The Cd_Te defect in sphalerite-type cadmium telluride (charge +2, atom: Cd with 4 Cd at 3.32 to 3.44 Å, part of the defect) was studied in r2SCAN, where its Bader charge of Cd (ground state) equals 0.11 e and its change in the Bader charge of Cd (from the perfect crystal) equals -0.49 e.